First-principles data

| compound | space group | system | method | remark | result | lab value |
|---|---|---|---|---|---|---|
| RbNb2O4 | No. 59 | - | r²SCAN | the magnetic order is undecided | magnetic moment per atom 0.00 μB/atom | - |
| Ba5Hg3O | No. 140 | - | r²SCAN+rVV10 | - | modulus of rigidity 8 GPa; Young's modulus 22 GPa | - |
| MnGeO4 | No. 65 | (010) facet | HSE06, as a correction to r²SCAN+rVV10 | - | HSE06 ionisation potential (IP) 8.84 eV; depth of the HSE06 conduction band edge below the vacuum level at the most stable surface 6.31 eV | - |
| ScCoP | Pnma | - | r²SCAN | - | magnetic moment per atom 0.29 μB/atom | - |
| BaCeO2(O2) | No. 131 | - | r²SCAN | - | modulus of rigidity 60 GPa; Young's modulus 154 GPa | - |
| scandium monosulfide | No. 194 | - | r²SCAN+rVV10 | - | enthalpy of formation -2.10 eV atom⁻¹ | ScS (NaCl type, Fm-3m): formation enthalpy = -413 kJ/mol (298 K) |
| Bi5NiPd10Te7 | No. 156 | - | r²SCAN | - | volumetric mass density 9.87 g/cm^3; energy relative to the most stable decomposition products 22 meV atom⁻¹; atomization energy per atom 3.50 eV atom⁻¹; electronic density of states at the Fermi level N(EF) 0.46 per eV per atom | - |
| MgZn(NH2)2F2 | P21 | - | HSE06 | - | calculated smallest direct gap 4.84 eV; volumetric mass density 2.18 g/cm^3; energy relative to the most stable decomposition products 100 meV atom⁻¹ | - |
| TlTaNb12O33 | No. 47 | - | r²SCAN | - | bulk modulus B 74 GPa | - |
| anti-K2NiF4-type Ca4P2O | - | - | r²SCAN+rVV10 | - | magnetic moment per atom 0.00 μB/atom | - |
| K7SmIrTa7O24 | No. 1 | - | r²SCANh | 4f moments left out | magnetic moment per atom 0.00 μB/atom | - |
| KHf2Ti2N5 | C2/m | - | PBEsol | - | modulus of rigidity 118 GPa; Young's modulus 292 GPa | - |
| MgSc8SiS10 | No. 2 | - | LDA | - | enthalpy of formation -1.90 eV atom⁻¹ | - |
| Hf5Co2Ni10 | Imm2 | - | r²SCAN | - | enthalpy of formation -0.34 eV atom⁻¹ | - |
| La23GdO32Cl8 | P4mm | - | r²SCAN | - | cell volume per atom 19.4 Å³/atom | - |
| Fe2GaB2 | I41/amd | double counting: fixed, kelvin: 600 | r²SCAN+DMFT at 600 K with a fixed double counting | - | relative DMFT spectral weight of the magnetic ions at the poorer gap edge (taken as 0 for no gap or a gap set by a wide band) 0.00 % | - |
| Cs3Ta2As4O12Cl | No. 147 | - | r²SCAN | - | volumetric mass density 4.68 g/cm^3; atomization energy per atom 4.99 eV atom⁻¹ | - |
| RbCu3Se2 | No. 164 | - | r²SCAN | - | electronic part of the relative permittivity at the r²SCAN level 5.31 | - |
| Ti3Si5Sb | No. 59 | - | r²SCAN | - | bulk modulus B 130 GPa | - |
| Ti7C6 | R-3 | dilute Cu solute | PBEsol | - | dissolution energy of copper 2.86 eV; heat of solution of copper at its solubility limit 2.86 eV; ΔV_rel(Cu) 8.9 Å^3; enthalpy of solution at saturation relative to that from the pure element 0.00 eV | - |
| AgBi2O4 | P4/ncc | (001) surface | r²SCAN | - | surface energy γ 0.32 J/m^2 | - |
| magnesium hexafluorozirconate | No. 148 | - | r²SCAN | - | electronic part of the relative permittivity at the r²SCAN level 2.00 | - |
| AlCrV2O6 | Ibca | - | HSE06 | - | cell volume per atom 9.8 Å³/atom | - |
| Li3GeBO5 | No. 33 | - | r²SCAN | - | bulk modulus B 103 GPa | - |